First-principles data

ordered Sr₀.₂₅Ca₀.₇₅Hg₂ (Cm) by PBEsol -> volume 25.1 Å³/atom
As₄Os (C222₁) by r2SCAN -> volume 19.0 Å³/atom
AsBaMg₂P (P3m1) by LDA -> volume 24.8 Å³/atom
ordered InP₀.₅Sb₀.₅ (R3m), external pressure of 1.5 GPa by PBEsol -> volume 29.0 Å³/atom
AlTi₂ (I4/mmm) by r2SCAN -> volume 16.6 Å³/atom
GaAlTeS (P3m1) by rev-vdW-DF2 -> volume 26.4 Å³/atom
Mo₃Nb₂Ta (P2/m) by HSE06 -> volume 16.5 Å³/atom
Mg3Zn3S2Se4 (Cm) by r2SCAN -> volume 23.3 Å³/atom
BaP₂Ru₂ (I4/mmm) by PET-OMAD-S (machine-learned potential) -> volume 19.3 Å³/atom
In4Al2AsSb5 (P3m1), -1% biaxial strain in the (0001) plane by HISS -> volume 31.0 Å³/atom
GeHf₂ (I4/mcm), uniaxial strain ε = +4.5% along [100] by PBEsol -> volume 19.2 Å³/atom
Pb₃SbY₄Zr₄ (I4mm) by PET-MAD-S 1.6 (machine-learned potential) -> volume 26.8 Å³/atom
SiSSe (Ima2) by PBEsol+D3 (remark: doubtful: it relaxed to a cell whose proportions differ from the given one's by over 8%) -> volume 24.5 Å³/atom
AlBeGaTe₄ (I4̄), +1.6% biaxial strain parallel to (001) by HISS+SOC -> volume 29.1 Å³/atom
HLuS (P6₃/mmc) by HSE06 -> volume 14.2 Å³/atom
Ag5Sn (C2) by LDA -> volume 16.9 Å³/atom